With r2SCAN+rVV10, we obtain for an AlAs(110)/ZnGeAs2(110) junction an interfacial separation energy per unit area of 1.78 J/m^2, a closest atomic contact across the interface of 2.42 Å and an interfacial dipole of -0.13 eV.
With a dielectric-dependent hybrid + spin-orbit coupling, we obtain for the β-In0.5Al1.5O3/β-Ga1.5Al0.5O3 heterojunction, pseudomorphic on β-Ga1.5Al0.5O3(−201) (remark: this method failed a lab check: barrier for holes) a ΔE_v (β-In0.5Al1.5O3 relative to β-Ga1.5Al0.5O3) of 0.027 eV.
Calculations on an Y2GeO5(20-1)/ZnV2O6(10-1) junction with r2SCAN+rVV10 yield a work of separation (WoS) of 1.20 J/m^2, a minimum distance across the interface d_min of 1.78 Å and an interfacial dipole of -0.91 eV.
With r2SCAN+rVV10, we obtain for a Ca2SiO4(100)/hexagonal CdSe(11-20) junction a work of separation (WoS) of 0.53 J/m^2, a minimum distance across the interface d_min of 2.32 Å and an interfacial dipole of -1.57 eV.
With DFT-r2SCAN, we obtain for the crystalline IrNi/Al2O3 interface, with 4.5 O/nm² at the interface (remark: a learned potential made the glass) a vacuum work function of the separated metal slab of 5.904 eV and an unrelaxed work of separation of 1.382 J/m^2.
Calculations on Ru(0001) on rock salt-structured KBr(001) with r2SCAN+rVV10 (remark: this method failed a lab check: a work of adhesion's change between two substrates) yield an interfacial cleavage energy of 0.54 J/m^2, an adhesion energy W_ad (capped at twice the metal's surface energy) of 0.54 J/m^2 and a Young–Dupré contact angle of 147 °.
Calculations on a TbAs(100)/LaOBr(001) junction with r2SCAN+rVV10 yield a minimum distance across the interface d_min of 2.95 Å and an interfacial dipole of 0.15 eV.
Calculations on the Gd/GaP(110) contact with r2SCAN with HSE06 band edges (remark: this method failed a lab check: a barrier's change between two contacts on one III–V crystal; this method failed a lab check: a barrier's change between two nitrides or other such compounds on Si or Ge; 4f levels left out) yield an n-SBH of 0.99 eV and a p-SBH of 1.25 eV.
With r2SCAN+rVV10, we obtain for Au(111) on bixbyite-structured Sc2O3(110) an interface distance d_int of 2.24 Å.
With r2SCAN with HSE06 band edges, we obtain for Hf5Ge3 on Ge(110) an n-SBH of 0.48 eV and a p-SBH of 0.17 eV.
With DFT-HSE06, we obtain for the NiSi(010)/Si(001) contact (remark: an idealized interface; the same calculation in r2SCAN failed its lab check) an electron barrier height of 0.69 eV and a p-type Schottky barrier height of 0.46 eV.
Calculations on the 2D heterostructure SnS2/GaS with r2SCAN+rVV10 yield an interfacial binding energy (E_b) of 12.44 meV Å⁻², a vertical distance between the layers of 3.492 Å and an interfacial dipole of 0.015 eV.